Crystal & System & Functional & Remark & Transition level above valence band of InAs (+3/+2) [eV] \\
\hline
near-interface In_As in the HfO2/In-terminated InAs(001) system & 5.0 Å into the InAs from interface 2, the lower cation-terminated (001) face of InAs against HfO2, at a site bonded to 4 In & r2SCAN & one site in one model; one charge is only metastable; includes a wider rearrangement of the stack; the same calculation in HSE06 missed its lab check & -0.48 \\